Calculated properties

HfN6Zr5 [P-6m2], -1.2% biaxial strain in the (11-20) plane; PBE; computed band gap: 0.00 eV